{"formula": "Ba₂LaInO₅", "sg": "Cmc2₁, orthorhombic", "xc": "r²SCAN", "remark": "signs depend on the cell's orientation", "ions' part of the Pockels coefficient (r42) [pm/V]": -0.85, "ions' part of the Pockels coefficient (r13) [pm/V]": 0.47, "ions' part of the Pockels coefficient (r51) [pm/V]": 0.35, "ions' part of the Pockels coefficient (r23) [pm/V]": -0.11, "ions' part of the Pockels coefficient (r33) [pm/V]": -0.16}